At the DFT (r2SCAN) level, Ge on Ga's site with added H near the interface of Al2O3 on cation-terminated In0.5Ga0.5As(001) (3.6 Å beneath interface 1 in In0.5Ga0.5As, upper cation-terminated (001) In0.5Ga0.5As–Al2O3 interface) (remark: one site in one model; one charge is only metastable; the passivant doesn't stay bonded at the defect; includes a wider rearrangement of the stack; the same calculation in HSE06 missed its lab check) shows a Fermi level position above the In0.5Ga0.5As VBM where the stable charge state changes between +2 and +1 of 0.67 eV and a Fermi level position above the In0.5Ga0.5As VBM where the stable charge state changes between +2 and 0 of 0.33 eV.